crystal	symmetry	case	functional	remark	result	experiment
orthorhombic ferrous disulfide	-	Br_S defect, at the chemical potential limit most favorable to the defect	r2SCAN with HSE06 band edges	-	defect formation energy at the valence band maximum (q = +1) 1.62 eV; defect formation energy at the valence band maximum (q = 0) 2.94 eV; defect formation energy at the valence band maximum (q = -1) 4.76 eV; defect formation energy at the valence band maximum (q = -2) 7.20 eV	-
La₂MgGa₇	P-4m2, No. 115	(0 0 1)-oriented surface, terminated by half a plane of La over Ga	r2SCAN	-	surface energy γ̄ (mean of top and bottom surfaces) 0.99 J/m2; average tensile surface stress (τ11 + τ22)/2 1.3 N/m	-
BiScS3	P21/m	interstitial S	r2SCAN+rVV10 with HSE06 band edges	further charges may be stable	(2+/0) transition level above the valence band 0.49 eV; (2+/0) transition level below the conduction band 1.33 eV; (0/2−) transition level above the valence band 1.28 eV; (0/2−) transition level below the conduction band 0.53 eV	-
BaAl2Se4	P4/nbm	(110) surface, ending in half a plane of Ba over Se	r2SCAN+rVV10	-	Δz of surface Ba (positive away from the slab center) -0.49 Å	-
Sr₂CaP₂	Ibam, No. 72	Cr_Ca defect, at the chemical potential limit most favorable to the defect	r2SCAN+rVV10 with HSE06 band edges	-	defect formation energy at the valence band maximum (q = +4) 0.56 eV; defect formation energy at the valence band maximum (q = +3) -0.04 eV; defect formation energy at the valence band maximum (q = +2) -0.36 eV; defect formation energy at the valence band maximum (q = +1) -0.04 eV; defect formation energy at the valence band maximum (q = 0) 0.68 eV; defect formation energy at the valence band maximum (q = -1) 1.83 eV	-
Ba3ZnON2	P4/mmm	N vacancy	HSE06	further charges may be stable	(+/0) donor level above the valence band 1.29 eV; (+/0) donor level below the conduction band 0.00 eV	-
Y3Al5O12	Ia-3d	Mg migration by the interstitial mechanism, garnet, charge +2	HSE06	-	3D migration barrier 0.94 eV	-
AgInGeTe₄	I-4, No. 82	V_Te defect	DD-RSH-CAM	-	(2+/0) transition level above the valence band 0.19 eV; (2+/0) transition level below the conduction band 1.22 eV; (0/−) acceptor level above the valence band 0.92 eV; (0/−) acceptor level below the conduction band 0.48 eV; (−/2−) double acceptor level above the valence band 1.02 eV; (−/2−) double acceptor level below the conduction band 0.38 eV	-
GaS (gallium monosulfide)	P-6m2, No. 187	O_S defect, 2i site, fractional coordinates 2/3, 1/3, 0.15, growth regime where this defect forms most readily	r2SCAN+rVV10 with HSE06 band edges	-	defect formation energy at the valence band maximum (q = 0) 0.70 eV; defect formation energy at the valence band maximum (q = -1) 3.20 eV	-
monoclinic HfO2	P21/c	N on O's site next to interstitial F	HSE06	N_O–F_i(+4) can rearrange into a lower defect; the host may rearrange around N_O–F_i(+4); N_O–F_i can rearrange into a lower defect	defect magnetic moment μ in the q = +4 state 0 μ_B	-
Au₂SnF₈	P-1, No. 2	(1 -1 1)-oriented surface, terminated by F over F and AuF, from the bulk band edges	r2SCAN+rVV10	-	IP 8.86 eV	-
Sn₂TeS₆	P-31m, No. 162	-	r2SCAN+rVV10	-	1L electron affinity 4.97 eV; monolayer thickness between outermost atomic centers 2.97 Å; monolayer strain on release from the crystal 0.0 %; basal spacing of the crystal 5.99 Å; shortest distance between atoms in adjacent layers 3.61 Å	-
ZnMnCrS₄	Imma, No. 74	(1 0 1)-oriented surface, terminated by half a plane of Mn over Zn	r2SCAN	-	workfunction 4.48 eV	-
BaVO₂(AsO₄)	P2₁/c, No. 14	(0 1 0)-oriented surface, terminated by O over Ba	r2SCAN	-	Δz of surface O (positive away from the slab center) -0.23 Å	-
ZnTe	F-43m	interstitial H next to interstitial H	HSE06	-	binding energy of the complex (energy released on pairing) for Hᵢ⁻ + Hᵢ⁺ ⇌ (Hᵢ–Hᵢ)⁰ 2.68 eV	-
SrCuSbOSe2	P21/m	V on Cu's site, in the growth that favours it most	r2SCAN with HSE06 band edges	further charges may be stable	formation energy (EF = Eg/2) 3.35 eV	-
Sr₃W₂O₉	C2/c, No. 15	Hᵢ defect	r2SCAN with HSE06 band edges	-	(+/0) donor level above the valence band 3.68 eV; (+/0) donor level below the conduction band 0.62 eV	-
ErMoO₄F	P2₁/c, No. 14	F_O defect, Wyckoff 4e, x = 0.31, y = 0.22, z = 0.29	HSE06	4f levels left out	(+/0) donor level above the valence band 3.77 eV; (+/0) donor level below the conduction band 1.47 eV	-
CoPd2Se2	Ibam	(110) surface, ending in half a plane of Pd over Se	r2SCAN	-	average surface stress (fxx + fyy)/2 (positive in tension) 0.7 N/m	-
Ag3Sb4F24	I-43d	(100) surface, ending in 2 F (out of Sb2F4) over 2 F, Ag, 2 F, Sb2F2 (out of Sb2F4) and 4 F	r2SCAN	The work function lies outside the usual range, so it may be wrong	workfunction 8.17 eV	-
Ca5(BO3)3F	Cm	-	r2SCAN	-	distance to the convex hull 4 meV/atom; cohesive energy of the solid 6.31 eV/atom; density 2.91 g/cm³	-
Cr₂₃C₆	Fm-3m, No. 225	(1 1 1)-oriented surface, terminated by 3 Cr over 3 Cr and 3 C	r2SCAN	-	surface energy γ̄ (mean of top and bottom surfaces) 2.21 J/m2; average tensile surface stress (τ11 + τ22)/2 -0.3 N/m	-
half-Heusler TiCoAs	F-43m	(111) surface, ending in As over Co, from the bulk band edges	r2SCAN	-	electron affinity χ 4.10 eV	-
AgP₁₅	P-1, No. 2	(1 -1 0)-oriented surface, terminated by P over 2 P, 2 P, P and P, from the bulk band edges	HSE06	-	electron affinity χ 4.09 eV	-
BaAu₂	P6/mmm, No. 191	isolated Si solute atom	r2SCAN	it replaces Au; with a chemical potential of -0.87 eV for the replaced atom	enthalpy of solution from the pure element 0.01 eV	-
β-mercury(II) sulfide	-	isolated Fe solute atom	r2SCAN+rVV10	it replaces Hg; with a chemical potential of -0.4 eV for the replaced atom	enthalpy of solution from the pure element -0.78 eV	-
AlN	P42/mnm	Mg on Al's site	r2SCAN with HSE06 band edges	further charges may be stable	(0/−) acceptor level above the valence band 1.13 eV; (0/−) acceptor level below the conduction band 4.07 eV	AlN (P63mc): defect level above the valence band = 630 meV (for Mg, acceptor, activation energy), defect level above the valence band = 630 meV (for Mg, acceptor)
MoSb2O6	P-1	(100) surface, ending in Sb over O and O, from the bulk band edges	HSE06	-	electron affinity χ 3.87 eV	-
Mg₂B₂₄C	P-4n2, No. 118	Si_C defect, at the chemical potential limit most favorable to the defect	r2SCAN with HSE06 band edges	-	defect formation energy at the valence band maximum (q = +1) 1.64 eV; defect formation energy at the valence band maximum (q = 0) 1.37 eV	-
stannite Cu2MnSnSe4	I-42m	(103) surface, ending in half a plane of Mn over Se	r2SCAN	-	Δz of surface Mn (positive away from the slab center) -1.70 Å	-
Co₃Ge₄	C2/m, No. 12	(1 0 0)-oriented surface, terminated by half a plane of Co over Ge	r2SCAN	-	average surface stress (fxx + fyy)/2 (positive in tension) 1.7 N/m	-
La₃ONS₂	C2/m, No. 12	F_O defect	HSE06	-	(+/0) donor level above the valence band 2.88 eV; (+/0) donor level below the conduction band 0.04 eV	-